Simulation summary

1. CuAu-ordered Ga0.5Al0.5As (P-4m2, no. 115), Cd replacing Al (Cd_Al), an ordered alloy: HSE06 hybrid DFT nearest-neighbor Cd-As distance (charge state -1) 2.58 Å, displacement of Cd from the lattice site in charge state -1 0.01 Å